Calculated properties

Compound; Space group; System; Theory; N(E) within ~0.4 eV of EF [states/eV per atom]
ordered Zr₀.₅Hf₀.₂₅Ti₀.₂₅Si; #4; 2 + 2 superlattice; PBEsol; 0.335